Calculated properties

4H-SiC, point defect Ni_i by hybrid DFT (HSE06) -> distance from the Ni atom to its nearest neighbour, C (charge +2) 2.08 Å, distance from the Ni atom to its nearest neighbour, C (charge +1) 1.93 Å, distance from the Ni atom to its nearest neighbour, C (charge 0) 1.98 Å